Simulation summary

HSE06 on r2SCAN geometries predicts that a Ga atom (bonded to 5 O; to 4 O without the defect; 3.28 Å from the defect) at an O vacancy (charge +2; the missing O was bonded to 2 Ga and 1 Zn; nearest metals Ga at 1.8 Å, Zn at 2.0 Å, Ga at 2.1 Å, Ga at 3.3 Å and Ga at 3.7 Å) in amorphous InGaZnO4 of low density (5.53 g/cm³) (remark: such values missed their lab check; a learned potential made the glass) has a ⁷¹Ga quadrupolar coupling constant C_Q of -17.5 MHz.